## CsPN2 (space group Fd-3m)
GGA-PBEsol results
lowest zone-centre optic mode frequency (negative when imaginary): 141.4 cm⁻¹
average high-frequency dielectric constant: 5.404
static refractive index n(0) averaged over directions: 2.325
double refraction (n$_{e}$ − n$_{o}$): 0.000